Computed values

Formula; Space group; Case; Theory; Vibrational energy ħω of Cl in the fixed host (lowest of three modes) [meV]; Vibrational energy ħω of Cl in the fixed host (middle of three modes) [meV]; Vibrational energy ħω of Cl in the fixed host (highest of three modes) [meV]
Ni₃Si; Pm3̄m; Cl interstitial (Clᵢ), another low site, Cl next to 6 Ni, host Ni displaced off the lattice sites, 1.15 Å from the nearest ideal Ni site; r2SCAN meta-GGA; 38; 44; 63